{"compound": "Mg₃Ge₂ (101) surface", "space_group": "No. 96", "system": "slab thickness = 9.9 Å", "method": "r2SCAN+SOC", "remark": "doubtful: it includes the strain energy of another functional's geometry", "surface energy [J/m^2]": 0.7}